Calculated properties

crystal; space group; case; method; remark; result; lab value
cubic Al1 B1 Be1; F-43m, no. 216; -; r2SCAN; -; mean atomic volume 10.1 Å3/atom; -
tetragonal Mn2 O7 Os2; I4_122, no. 98; -; r2SCAN; -; formation energy per atom -1.41 eV/atom; -
rhombohedral As2 Se2 Te1; R-3m, no. 166; start: HSE06; G₀W₀@HSE06 with spin-orbit coupling; -; "G0W0 class margin 1.05 eV; E_inv (G0W0, negative for inverted bands) -1.05 eV; persistent inversion energy in the single-shot GW approximation -1.05 eV"; -
triclinic Ge1 S7 Sb2; P1, no. 1; -; r2SCAN+rVV10; -; theoretical direct band gap 1.16 eV; -
trigonal As2 O8 Rb3 Y1; P-3m1, no. 164; -; r2SCAN; -; formation energy per atom -2.21 eV/atom; -
orthorhombic La2 Te5 Yb2; Pmc2_1, no. 26; -; r2SCAN+rVV10; the magnetic order is undecided; magnetic moment per atom 0.01 μ_B/atom; -
ZrO2; Pnma; no spin; r2SCAN+rVV10; -; theoretical Eg 4.71 eV; ZrO2 (phase not stated): band gap = 5.8 eV
tetragonal Al1 H2 Mn8 Ti7; P4/mmm, no. 123; -; r2SCAN; -; formation energy per atom -0.19 eV/atom; -
zircon-type ScAsO4; -; -; r2SCAN; -; compression modulus 162 GPa; -
Mn3Sb8; C2/c; -; r2SCAN; -; compression modulus 52 GPa; -
Tl2In2Se3; P-62m; (0001) surface; r2SCAN+rVV10; -; ionization potential (IP) 3.74 eV; -
triclinic N2 O7 W1; P1, no. 1; -; r2SCAN+rVV10; -; mean atomic volume 13.0 Å3/atom; -
orthorhombic Au1 Cu1 Ge1 Se3; Pca2_1, no. 29; -; r2SCAN+rVV10; -; magnetic moment per atom 0.00 μ_B/atom; -
BeCN2; Cmc21; temperature: 300; r2SCAN; -; "largest eigenvalue of κ_lat (r2SCAN, phonon BTE, T = 300 K) 140.14 W/(m K); Tr(κL)/3 of the isotopically pure material at room temperature (BTE, r2SCAN functional) 89.49 W/(m K); four-phonon scattering rate of heat-carrying phonons normalized to their total rate at room temperature (Boltzmann equation, r2SCAN functional) 5.1 %; MFP below which phonons contribute 50% of κ_lat at room temperature (r²SCAN, BTE) 80.3 nm; κph,a (300 K, r2SCAN BTE) 54.97 W/(m K); lattice thermal cond. κ_latt ∥ b (T = 300 K, r2SCAN, Boltzmann eq.) 72.67 W/(m K)"; -
tetragonal Ba8 O27 Ta9; P4/mmm, no. 123; -; r2SCAN; -; "modulus of rigidity (G) 106 GPa; Young's modulus of elasticity 271 GPa"; -
orthorhombic Cd1 Hg2 S1 Te2; Cmc2_1, no. 36; -; r2SCAN+rVV10; -; "modulus of rigidity (G) 14 GPa; Young's modulus of elasticity 37 GPa"; -
monoclinic Nb3 Te4 V2; C2/m, no. 12; no spin; r2SCAN; -; formation energy per atom -0.40 eV/atom; -
MgSb2S4; C2/m; -; r2SCAN+rVV10; -; formation energy per atom -0.71 eV/atom; -
monoclinic Ge1 Se1 Te1; P2_1/c, no. 14; -; r2SCAN+rVV10; -; E_compound − E_competing phases 7 meV/atom; -
rhombohedral Mg3 N3 Sc1; R-3m, no. 166; -; r2SCAN; -; mean atomic volume 12.1 Å3/atom; -
Sc3Co4Pd2In2Sn; Immm; (100) surface; r2SCAN; -; workfunction 4.06 eV; -
monoclinic Ag1 Hf1 Sn2; C2, no. 5; no spin; r2SCAN; -; "ρ 10.23 g/cm³; E_coh per atom 4.08 eV/atom; total DOS at the Fermi energy 0.365 per eV per atom"; -
orthorhombic Ge1 Mn1 O6 Ti1; Pmn2_1, no. 31; -; r2SCAN+U; -; "ρ 5.18 g/cm³; E_compound − E_competing phases 7 meV/atom"; -
orthorhombic C2 Cs9 I7 N2; Immm, no. 71; -; r2SCAN; -; mean atomic volume 50.7 Å3/atom; -